With ωB97X-D3(BJ), we obtain for the gas-phase ligand exchange Ir(hfac)(CO)2 + Si2H6 → IrH(CO)2 + CF3C(O)CHC(CF3)OSiH2SiH3 (hfac: hexafluoroacetylacetonate) a d(Ir-O) for the reacting bond of reactant 1 of 2.05 angstrom, a Mayer bond order of the first reactant's reacting iridium–oxygen bond of 0.88, an Ir Hirshfeld charge (first reactant) of 0.10 e, a length of the reacting Si–H bond in the second reactant of 1.49 angstrom, a Mayer bond order in reactant 2 of the Si–H bond involved in the reaction of 0.95 and a Si Hirshfeld charge (reaction site, second reactant) of 0.2 e.